First-principles data

Ba2Mg3Zn (R-3m), neutral H interstitial, 24-atom cell / DFT (PBEsol) / density of electronic states g(E) within roughly 0.4 eV on either side of the Fermi level 0.837 states/eV per atom
LaAg3Zn2 (P6/mmm), neutral La interstitial, 36-atom cell / DFT (PBEsol) (remark: doubtful: a label or description may not fit the structure that was computed) / density of electronic states g(E) within roughly 0.4 eV on either side of the Fermi level 0.489 states/eV per atom
Ag3Al8Y3 (C2/m), Zn_Al center (5-fold site), 1 in every 16 substituted / optB88-vdW / density of electronic states g(E) within roughly 0.4 eV on either side of the Fermi level 0.321 states/eV per atom
C5Ti4W4 (R3m), Hf_Ti center (3-fold site), 1 in every 8 substituted / DFT-LDA / density of electronic states g(E) within roughly 0.4 eV on either side of the Fermi level 0.470 states/eV per atom
TiCr2 (Fd-3m) / MS-PBEl / density of electronic states g(E) within roughly 0.4 eV on either side of the Fermi level 0.641 states/eV per atom
GeMg2PtSr (I4mm) / hybrid DFT (HSE06) / density of electronic states g(E) within roughly 0.4 eV on either side of the Fermi level 0.338 states/eV per atom
Cu2MgS4Sb (I-42m) / r2SCAN+D3(BJ)+SOC / density of electronic states g(E) within roughly 0.4 eV on either side of the Fermi level 0.311 states/eV per atom
GaMg8 (I4/mmm) / DFT (PBEsol) / density of electronic states g(E) within roughly 0.4 eV on either side of the Fermi level 0.405 states/eV per atom
AgMnS4Zn2 (I-42m), Al_Zn center, 1 in every 8 substituted / HSE12 / density of electronic states g(E) within roughly 0.4 eV on either side of the Fermi level 0.184 states/eV per atom / spin polarisation of the electronic states near the Fermi level 95.20 % / net μ_spin per cell 17 μ_B / max. atomic spin moment m_s 4.379 μ_B
YCu2Ga2 (I4/mmm), neutral Y vacancy, 25-atom cell / TM / density of electronic states g(E) within roughly 0.4 eV on either side of the Fermi level 0.492 states/eV per atom
Au2Pt3 (P-3m1), C_i× center, 35-atom host supercell / r2SCAN+SOC / density of electronic states g(E) within roughly 0.4 eV on either side of the Fermi level 0.672 states/eV per atom
Ge4Ir3La2Mg (P-4m2), Cd_Mg center, 1 in every 4 substituted / AM05 / density of electronic states g(E) within roughly 0.4 eV on either side of the Fermi level 0.601 states/eV per atom
Hf15B3C2N10 (Cm), far pair / rev-vdW-DF2 / density of electronic states g(E) within roughly 0.4 eV on either side of the Fermi level 0.225 states/eV per atom
MnSi2V5 (P-4m2), As_Si center, 1 in every 8 substituted / DFT (r2SCAN) (remark: doubtful: the average over energy may be far from the value at the Fermi level itself, and can even change the other way) / density of electronic states g(E) within roughly 0.4 eV on either side of the Fermi level 0.666 states/eV per atom
BiTe3Y4 (Cmmm), V_Bi× center, 32-atom host supercell / DFT-LDA / density of electronic states g(E) within roughly 0.4 eV on either side of the Fermi level 0.599 states/eV per atom
AlAuNiZr (P-6m2), V_Zr× center (8-fold site), 32-atom host supercell / r2SCAN+SOC / density of electronic states g(E) within roughly 0.4 eV on either side of the Fermi level 0.470 states/eV per atom
zinc-blende cobalt mononitride / DFT (r2SCAN) / density of electronic states g(E) within roughly 0.4 eV on either side of the Fermi level 0.715 states/eV per atom
BaFeNa2O8V2 (P-3m1) / DFT (r2SCAN) / density of electronic states g(E) within roughly 0.4 eV on either side of the Fermi level 0.192 states/eV per atom / spin polarisation of the electronic states near the Fermi level -99.96 % / max. atomic spin moment m_s 3.732 μ_B
A15 SbV3 (Pm-3n), Si_Sb center, 1 in every 8 substituted / DFT (r2SCAN) / density of electronic states g(E) within roughly 0.4 eV on either side of the Fermi level 0.814 states/eV per atom
CoTaTe2 (P21/c) / HSE06+D3(BJ) (remark: doubtful: the cell isn't fully relaxed) / density of electronic states g(E) within roughly 0.4 eV on either side of the Fermi level 0.203 states/eV per atom
Mo7Cr (R-3m) / DFT (r2SCAN) / density of electronic states g(E) within roughly 0.4 eV on either side of the Fermi level 0.670 states/eV per atom
CaCu2Mg2 (I4/mmm), Cu_i× center, 25-atom host supercell / OFR2 / density of electronic states g(E) within roughly 0.4 eV on either side of the Fermi level 0.463 states/eV per atom
S7Ta2TeW2 (P1), Ta-site vanadium (4-fold site), 1 in every 4 substituted / DFT-LDA / density of electronic states g(E) within roughly 0.4 eV on either side of the Fermi level 0.496 states/eV per atom / net μ_spin per cell 0.004 μ_B / max. atomic spin moment m_s 0.002 μ_B
YMnAlS4 (Imma), neutral Y-on-Mn antisite, 28-atom cell / SOGGA (remark: not the ground state) / density of electronic states g(E) within roughly 0.4 eV on either side of the Fermi level 0.127 states/eV per atom / spin polarisation of the electronic states near the Fermi level -38.51 % / net μ_spin per cell 14.19 μ_B / max. atomic spin moment m_s 4.181 μ_B